First-principles data

Compound & Symmetry & Method & Theoretical E_gap [eV] \\
\hline
Cs3SbSe4 & #62 & HSE06+D3 & 2.65 \\
Ba-Sn-Bi compound Ba2Sn2Bi & #65 & r2SCAN+rVV10 & 0.00 \\